When an O atom (bonded to 1 In, 1 Ga and 1 Zn; to 2 In, 1 Ga and 1 Zn without the defect; 2.57 Å from the defect) at an O vacancy holding one H (charge -1; as H on metal; the missing O was bonded to 3 In and 1 Ga; nearest metals Ga at 2.0 Å, Ga at 2.2 Å, In at 2.3 Å, In at 2.3 Å and In at 2.9 Å) in amorphous-phase InGaZnO4 is calculated with HSE06 on r²SCAN geometries (remark: such values missed their lab check; a learned potential made the glass; metals trap two of the electrons, and in HSE06 such forms are almost never as stable as charge +1; includes a lasting rearrangement of the glass), the quadrupole coupling C_Q of ¹⁷O is 5.32 MHz.